Computed values

| Formula | Symmetry | Case | Theory | Electron affinity [eV] |
|---|---|---|---|---|
| Hf5S8Se2 | C2/m | sheet, 2 layers | mTASK | 4.52 |